Sn2Si3C4Ge (Cm), Sn_{Si}× defect (next to 3 C), 30-atom simulation cell, with respect to the elemental phases / DFT (LDA) (remark: doubtful: it includes the strain energy of another functional's geometry) / ΔEf 0.23 eV
Ta2NbSi6 (C222), neutral Ta-on-Si antisite (next to 3 Nb, 9 Si and 2 Ta), 36-atom cell, from the pure elements / PET-OMat-S (machine-learned potential) / ΔEf 1.77 eV
Ba2AgSb (Fm-3m) / DFT-PBE / calculated largest gap near EF 0.266 eV / calculated E_LUMO − E_HOMO 0.266 eV
VPt3 (Pm-3m) / DFT-r2SCAN / mean density of states in a window of roughly ±0.4 eV centred on EF 0.853 states/eV per atom / spin polarisation near the Fermi level 61.72 % / maximum spin magnetic moment on a single atom 1.713 Bohr magnetons; vs experimental value: VPt3 (phase not stated): ordered moment 1 μB (for V, 1.7 K, atomically ordered)
MnP-type IrSi (Pnma), (001) surface, 9.4 Å film / DFT-PBEsol / specific surface energy 2.49 J m-2
Mg5CdSeTe5 (Cm) / MACE-MPA-0+D3(BJ) (machine-learned potential) / heat of formation -0.79 eV/atom
Li2Au5 (C2/m) / PET-OMAD-S (machine-learned potential) / compression modulus 95 GPa
Mg2SnSiN4 (I-4) / DFT-r2SCAN / calculated largest gap near EF 2.633 eV / calculated E_LUMO − E_HOMO 2.633 eV